Al3 B8 Mg1 (space group Pmmm) by DFT (PBEsol) (remark: without LO-TO splitting) -> ω_max(Γ) 962 cm⁻¹
WAsBr, sheet, -0.5% biaxial strain in its plane by DFT (PBEsol) -> work function φ 4.45 eV